First-principles data

Crystal, Space group, Method, Remark, Energy of formation [eV/atom]
HfSiC2, P63mc, PBE, -, -0.03
trigonal HfZrSnS6, "P3m1, No. 156", vdW-DF-cx, doubtful: it includes the strain energy of another functional's geometry, -1.47
rhombohedral Sn3Ge7, "R3m, No. 160", r2SCAN+rVV10, doubtful: it includes the strain energy of another functional's geometry, 0.10
tetragonal strontium metaniobate, "P4/mmm, No. 123", PBEsol, -, -2.96
WMo2VTe8, Pmm2, rev-vdW-DF2, -, -0.20
monoclinic BaSrSb4O12, "P2/m, No. 10", PBEsol, -, -2.00
cubic BaPtGe, "P2_13, No. 198", PBEsol, -, -0.89
cubic LiIn, "Pm-3m, No. 221", revPBE, -, -0.28
trigonal InGa2As2Sb, "P3m1, No. 156", PBEsol, -, -0.14
tetragonal BST50, "P4/mmm, No. 123", r2SCAN, -, -3.43
Th2N2Te, I4/mmm, LDA, -, -2.04
trigonal Sn3SSeTe, "P3m1, No. 156", PBEsol, -, -0.39